Crystal & Symmetry & Method & λ \\
\hline
LaCuSiH & P3m1 & linear response in PBEsol & 0.46 \\